When Sr3NiO4 (R-3c) is calculated with GGA-PBEsol, the Debye temperature (elastic) is 414.1 K.
When AlB5Sb5As (Pm) is calculated with PET-OMat-S (machine-learned potential), the Debye temperature (elastic) is 423.6 K.
When Al4B2N4AsP (Cm) is calculated with PET-OMat-S (machine-learned potential), the Debye temperature (elastic) is 756.9 K.
When CuPdAg4 (C2/m, monoclinic) is calculated with GGA-PBEsol, the Debye temperature (elastic) is 252.1 K.
We ran GGA-PBEsol on CsMgAgS2 (Cmme, orthorhombic) and found that its Debye temperature (elastic) is 179.3 K.
When Nb3VSn2 (Amm2, orthorhombic) is calculated with GGA-PBEsol, the Debye temperature (elastic) is 387.2 K.
When TiWNiAl (F-43m, cubic) is calculated with GGA-PBEsol, the Debye temperature (elastic) is 319.7 K.
When LaAuO3 (Ama2, orthorhombic) is calculated with revPBE0, the Debye temperature (elastic) is 330.2 K.